Calculated properties

Crystal  Symmetry  System  Functional  Remark  Result
aqueous In-O scission with H3PO4 as the etching species (InF2(H2O)-OIn(OH)2(H2O) cluster for In2O3)  -  3 additional explicit H₂O, etchant at 1 mol L⁻¹, path starting with binding of the new group at the metal center  ωB97M-V/SMD//B3LYP-D4  this method missed its lab check; the change with temperature is unreliable; the metal has fewer neighbors than in many solids, so may react far more easily than its film; the metal may hold too few waters; ωB97M-V's barriers on metals are below measured ones; forms with a further bridge, which can be much lower, were left out  Gibbs energy barrier at 80 °C (largest rise from the reactants or any minimum reached first, even off the path) 34.8 kJ/mol; log10 of the Eyring rate per bond in s⁻¹ (80 °C, 1 mol/L of etchant) 7.7; Gibbs energy barrier at 160 °C (largest rise from the reactants or any minimum reached first, even off the path) 36.6 kJ/mol; log10 of the Eyring rate per bond in s⁻¹ (160 °C, 1 mol/L of etchant) 8.5
amorphous In-Ga-Zn oxide (In:Ga:Zn = 2:1:2)  -  O atom (neighbours Zn at 1.89 Å (which has 3 O), In at 2.05 Å (5 O), In at 2.13 Å (5 O); H at 2.23 Å; 1.83 Å from the defect) at an O vacancy with one H 3.5 Å away (charge -1; as H on metal; the missing O was bonded to 1 In, 1 Ga and 1 Zn; the metals nearest to the vacant site are Zn at 1.7 Å, In at 1.9 Å, In at 2.4 Å, Zn at 3.3 Å and In at 3.4 Å)  r2SCAN meta-GGA  not checked against measurements; a learned potential made the glass; it may ionize in a larger cell; metals trap two of the electrons, and in HSE06 such forms are almost never as stable as charge +1; without the cell's charged background, about 0.2 eV higher per unit of positive charge; with the core hole its sign may differ  initial-state O 1s binding-energy shift (relative to its element's mean in the defect-free film) -0.47 eV; initial-state O 1s binding-energy shift (relative to the same atom without the defect) -0.67 eV
amorphous ternary oxide containing gallium and zinc in a mole ratio of 2 to 1  -  Zn atom (bonded to 4 O; 1.90 Å from the defect) at an O vacancy (charge +2; the missing O was bonded to 2 Ga and 1 Zn; nearest metals Zn at 1.9 Å, Ga at 1.9 Å, Ga at 3.0 Å, Zn at 3.3 Å and Ga at 3.5 Å)  r2SCAN meta-GGA  such values missed their lab check; a learned potential made the glass  quadrupole coupling C_Q of ⁶⁷Zn 23.1 MHz; field-gradient asymmetry η 0.50
bare GaN(10-10) surface  -  reaction AlCl3(g) → AlCl2* + Cl* (dissociative adsorption; AlCl2 goes to the N atom and Cl to the Ga atom) at two top atoms that face each other across a trough (bare Ga and bare N), lateral cell area of 1.32 nm²  HSE06-D3(BJ)//r2SCAN+rVV10  not checked against measurements  adsorption energy before reaction (negative if bound) -3.70 eV; reaction energy (from the separated reactants to the product) -3.55 eV
amorphous Ga-Zn oxide (Ga:Zn = 1:2)  -  O atom (bonded to 3 Ga; 3.01 Å from the defect) at an O vacancy (charge +2; the missing O was bonded to 2 Ga and 2 Zn; nearest metals Zn at 2.1 Å, Ga at 2.5 Å, Ga at 2.6 Å, Ga at 2.6 Å and Zn at 2.7 Å)  LAK on r2SCAN geometries  such values missed their lab check; a learned potential made the glass  quadrupole coupling C_Q of ¹⁷O -4.93 MHz
one carbon atom introduced into the amorphous W36Si14N50 structure  -  in one cell, at the most stable site, with nearby atoms Si 1.82, W 2.19, W 2.20, W 2.31, W 2.45, W 2.71 Å away  r2SCAN meta-GGA  a learned potential made the glass  vibrational frequency of C in the fixed host (lowest of three modes) 398 cm⁻¹; vibrational frequency of C in the fixed host (middle of three modes) 495 cm⁻¹; vibrational frequency of C in the fixed host (highest of three modes) 783 cm⁻¹
amorphous InGaZnO_x (In/Ga/Zn molar ratio 1/1/2)  -  Ga atom (bonded to 4 O; 3.00 Å from the defect) at an O vacancy (charge +2; the missing O was bonded to 2 In, 1 Ga and 1 Zn; nearest metals In at 2.3 Å, Zn at 2.5 Å, Ga at 2.8 Å, In at 2.8 Å and Ga at 3.0 Å)  HSE06 on r2SCAN geometries  such values missed their lab check; a learned potential made the glass  quadrupole coupling C_Q of ⁷¹Ga 13.8 MHz
inward diffusion of O at the Si/Ti-terminated Ti5Si3(0001) surface  -  2.1 O atoms/nm², from its most stable site on the surface to that up to 2.15 Å deep  BEEF-vdW + harmonic transition-state theory on rescaled rev-vdW-DF2 geometries and vibrations  not checked against measurements  log10 of the rate constant in s⁻¹ (200 °C) -0.4; log10 of the rate constant in s⁻¹ (300 °C) 1.9; log10 of the rate constant in s⁻¹ (400 °C) 3.5
La2Si2O7 in non-crystalline form  -  one N2 molecule, lowest-energy site in one cell, centered 2.74 Å from the nearest atom of the pristine glass, shortest contact N–O 2.70 Å  r2SCAN on r2SCAN+rVV10 geometries  not checked against measurements; a learned potential made the glass  solution energy (from the free gas, negative if bound) 0.09 eV
amorphous ternary oxide containing indium and zinc in a mole ratio of 1 to 5  -  O atom (bonded to 4 Zn at 1.96 to 2.09 Å), pristine, quenched model 6  LAK on r2SCAN geometries  such values missed their lab check; a learned potential made the glass  quadrupole coupling C_Q of ¹⁷O 2.35 MHz
otherwise bare AlAs(110)  -  reaction Ga(C2H5)2* → GaC2H5* + H* + C2H4(g) (β-hydride elimination; the group's β H atom goes to a surface Al atom that is three or more bonds from its site) at two bonded surface atoms (Al-H and As-Ga(C2H5)2), lateral cell area of 1.36 nm²  r2SCAN+rVV10  not checked against measurements  activation barrier 1.25 eV; reverse barrier (from the adsorbed products) 0.54 eV; overall barrier (largest rise from any state to a later one, desorption included) 1.36 eV
oxygen ingress at the Co/Si-terminated (110) face of CoSi2  -  oxygen coverage 1.2 nm⁻², from the most favorable site on the surface to the most favorable one at most 2.15 Å beneath it  rev-vdW-DF2 + harmonic transition-state theory  not checked against measurements; a lower route may have been missed  log10 of the rate constant in s⁻¹ (200 °C) -21.5; log10 of the rate constant in s⁻¹ (300 °C) -15.5; log10 of the rate constant in s⁻¹ (400 °C) -11.3
amorphous In-Ga oxide (In:Ga = 2:1)  -  O atom (bonded to 4 In at 2.11 to 2.25 Å), defect-free, quenched sample 5  LAK on r2SCAN geometries  such values missed their lab check; a learned potential made the glass  quadrupole coupling C_Q of ¹⁷O -2.15 MHz
Mo2C  Pbcn  Cl migration by the interstitial mechanism, in the slowest direction, along [010]  r2SCAN + harmonic transition-state theory  not checked against measurements; the lowest interstitial has a host atom off its site, which may take a high barrier to reach; in the undisturbed crystal it would dissolve less, bind to vacancies more strongly and perhaps move faster; the small cell strains the saddle, raising its energy; one saddle of the network is mostly a move of host atoms, with an assumed prefactor; most of the impurity would be trapped at vacancies, so a measured diffusivity would be lower; reaching this path from the most stable site may cost more  log10 of the diffusivity in m²/s (100 °C) -38.1; log10 of the diffusivity in m²/s (400 °C) -24.1; log10 of the diffusivity in m²/s (800 °C) -17.6; activation energy of diffusion (Arrhenius slope at 400 °C) 2.33 eV; log10 of the diffusion prefactor D0 in m²/s (400 °C) -6.6
C-type yttrium(III) oxide  -  Si-on-Y substitution (SiY), charge 0, spin 1/2, on the Y site with 6 O at a mean 2.28 Å, about C1 symmetry, nucleus: Y with 6 O at 2.20 to 2.65 Å, with the most spin  PBEsol on HSE06 geometries  this charge is never the stable one  net spin on the atom (in its Voronoi cell) 0.211 electrons
2H-WS2  P63/mmc  N on S's site next to Ta on W's site, 2H polytype, at the measured lattice, charge 0, atom: Ta with 1 N at 2.03 Å and 5 S at 2.45 to 2.48 Å, part of the defect  r2SCAN ΔSCF  such values missed their lab check, which had only other elements; the frozen core may make Ta's shifts 10 to 20% too large  core-level Ta 4f binding-energy shift (relative to Ta on W's site at charge -1) 0.43 eV; initial-state part of the Ta 4f shift (relative to Ta on W's site at charge -1) 0.48 eV; final-state (screening) part of the Ta 4f shift (relative to Ta on W's site at charge -1) -0.05 eV
dimer-reconstructed Si0.5Ge0.5(100) bearing OH on Si and H on Ge in all dimers, in an alternating left-right pattern along the row  -  C atom (in C8H25N4Zr; bonded to 3 H and N; one of 8 alike) of reacted Zr(NMe2)4 (turned into C8H25N4Zr (with H from the slab, on O)), adsorbate coverage of 0.82 per nm²  r2SCAN+rVV10  one random arrangement of the alloy; other products may be lower  bond length C-H 1.09 Å; bond length C-N 1.47 Å; height above the adsorbate-free surface's top heavy atom 2.5 Å
solution-phase reaction [TeO(C2H4NO2)(OH)4]⁻ + C2H5NO2 ⇌ [TeO2(C2H4NO2)2(OH)]⁻ + 2 H2O in water  -  ligand, in any protonation state: glycinate  DLPNO-CCSD(T)/CBS//B3LYP-D4 plus ωB97M-V/SMD solvation with no outer waters  not checked against measurements, and ωB97M-V/SMD's mean absolute error on binding constants is 9.3 log units  log10 of the equilibrium constant at 25 °C -5.6
pre-reaction complex of the gas-phase protolysis In(CH3)3 + CH3C(O)OH → In(CH3C(O)O)(CH3)2 + CH4  -  spin singlet  r2SCAN-D4//ωB97X-D3(BJ)  not checked against measurements  enthalpy at 298 K relative to the separated reactants -57.7 kJ/mol
single arsenic vacancy near the interface of fully strained In0.5Al0.5As on (001)-oriented In0.5Ga0.5As  -  9.5 Å into the In0.5Ga0.5As from interface 2, at a site bonded to 2 Ga + 2 In, Fermi level at the VBM of In0.5Ga0.5As, against grey As  HISS  one site in one model; not converged with the cell's size; not checked against measurements  formation energy (charge -1) 4.24 eV
Mo-on-Si substitution near the interface between an amorphous SiO2 overlayer and a MoS2 monolayer  -  a-SiO2 side, 3.1 Å from interface 2, site with 4 O nearest neighbors  HISS  one site in one model; one charge is only metastable; includes a wider rearrangement of the stack; the defect moves or rebonds away from this site; not converged with the cell's size; the same calculation in HSE06 missed its lab check  transition level above valence band of monolayer MoS2 (0/-1) 3.40 eV
Y/P co-doped tetragonal Hf0.5Zr0.5O2 (P42/nmc) with 3.12% Y and 3.12% P on the cation sites  -  zero stress, one Hf15Zr15YPO64 special quasirandom structure (SQS)  HSE06 hybrid DFT  not checked against measurements  calculated band gap (counting any defect levels) 5.93 eV
solid C6H18Cl2NSbSi2 (SMILES C[Si](C)(C)[N]([Sb]([Cl])[Cl])[Si](C)(C)C)  -  molecular crystal in the P-1 structure, primitive cell of 4 formula units  PBE0-D4//rev-vdW-DF2  the same calculation in rev-vdW-DF2 missed its lab check on differences between like compounds  static sublimation energy (no vibrations) 96.9 kJ/mol; sublimation enthalpy at 298 K (estimated as the static energy minus 2RT) 91.9 kJ/mol; D4 dispersion part of the static sublimation energy 103.4 kJ/mol
Pca21-phase HfO2 doped with 6.25% Y and 3.12% Ce (cation-site basis) and containing 1.56% compensating O vacancies (O-site basis)  -  zero stress, one Hf29Y2CeO63 special quasirandom structure (SQS)  r2SCAN meta-GGA  not checked against measurements  mean optical permittivity 4.72
a free-standing (-111) film of 6 cation layers cut from monoclinic (P21/c) ZrO2  -  with 2 H2O taken up on each face, doped with 1 Ti for Zr per 44 Å² cell, dopants in the outermost cation layer  one-shot HSE06 on r2SCAN+rVV10 orbitals and geometries  not checked against measurements; sensitive to the arrangement of H; the k-mesh can miss a band edge  ionisation energy (face near the dopants) 7.10 eV; ionisation energy (far face) 7.35 eV; electron affinity (face near the dopants) 1.79 eV; electron affinity (far face) 2.04 eV; calculated band gap (counting any surface states) 5.31 eV
cadmoselite (cadmium(II) selenide)  -  Ir-on-Cd substitution (IrCd), using elemental reference phases for the atomic chemical potentials  r2SCAN+rVV10 with HSE06 band edges  not checked against measurements  formation energy with Fermi level in mid gap 3.61 eV; most stable charge with Fermi level in mid gap 0.00 e
clean Si(001)-2×1  -  band of the bend of OH bonded to Si (mixed with the Si-O stretch of OH bonded to Si; one mode per cell) at the reacting site after the step H2O(g) → OH* + H* (at the two atoms of one dimer (bare Si and bare Ge)), 2.4 nm² cell  DFT (PBEsol)  not checked against measurements; the product may have lower forms  infrared intensity (per cell, field normal to the surface) 79 km/mol
amorphous ternary oxide containing gallium and zinc in a mole ratio of 1 to 5  -  O atom (neighbours Zn at 1.98 Å (which has 4 O), Zn at 2.02 Å (4 O), Zn at 2.10 Å (3 O), Zn at 2.16 Å (4 O), Zn at 2.30 Å (4 O); 2.86 Å from the defect) at an O vacancy (charge 0; the missing O was bonded to 4 Zn; nearest metals Zn at 1.5 Å, Zn at 1.5 Å, Zn at 1.9 Å, Zn at 2.4 Å and Zn at 3.4 Å), 1 eV broadening, energies calibrated against the measured ZnO peak  LAK with a full core hole on r2SCAN geometries  not checked against measurements; a learned potential made the glass  peak cross-section of the O K-edge absorption (1st of 4 peaks) 0.87 Mb; peak cross-section of the O K-edge absorption (2nd of 4 peaks) 0.89 Mb; peak cross-section of the O K-edge absorption (3rd of 4 peaks) 0.45 Mb; peak cross-section of the O K-edge absorption (4th of 4 peaks) 0.34 Mb
amorphous InGaZnO_x (In/Ga/Zn molar ratio 3/2/1)  -  O atom (bonded to 3 In and 1 Zn; 2.79 Å from the defect) at an O vacancy (charge 0; the missing O was bonded to 1 Ga and 3 Zn; nearest metals Zn at 1.6 Å, Ga at 1.7 Å, Zn at 2.3 Å, Zn at 2.5 Å and In at 3.2 Å)  r2SCAN meta-GGA  not checked against measurements; a learned potential made the glass; with the core hole its sign may differ  initial-state O 1s binding-energy shift (relative to its element's mean in the defect-free film) -0.10 eV; initial-state O 1s binding-energy shift (relative to the same atom without the defect) 0.13 eV
amorphous SiO2 (1.4 free OH nm⁻²)  -  one impact of a neutral 35 eV Ar atom, incidence along the surface normal, lateral distance 0.34 Å to the O atom 0.6 Å below the top and 1.46 Å to the Si atom 1.2 Å below the top, slab temperature 0 K, at peak projectile force  r2SCAN+rVV10 on r2SCAN geometries  not checked against measurements; one trajectory, not a mean; a learned potential made the glass  potential energy (relative to the slab at rest and the projectile far away) 11.50 eV
intermediate local minimum on the gas-phase silylation path from RuF5 + Si2Cl6 to Ru(SiCl3)F4 + SiCl3F  -  S = 3/2, reacting bonds limited to Ru-F (old) and Si-F (new)  r2SCAN-D4//ωB97X-D3(BJ)  not checked against measurements  enthalpy at 298 K relative to the separated reactants -90.8 kJ/mol
amorphous Al2O3 bearing 7.2 fluorine atoms per square nanometer  -  Pt atom (bonded to 8 C) of intact adsorbed Pt(MeCp)Me3, adsorbate coverage of 0.90 per nm²  r2SCAN ΔSCF on r2SCAN+rVV10 geometries  not checked against measurements; one small patch, and a learned potential made the glass; the surface is metastable, as it has a lower form; less sure for a transition metal in a compound  core-level Pt 4f7/2 binding-energy shift (relative to Pt bonded to 8 C in gaseous Pt(MeCp)Me3) 0.82 eV; initial-state part of the Pt 4f7/2 shift (relative to Pt bonded to 8 C in gaseous Pt(MeCp)Me3) 1.56 eV; final-state (screening) part of the Pt 4f7/2 shift (relative to Pt bonded to 8 C in gaseous Pt(MeCp)Me3) -0.74 eV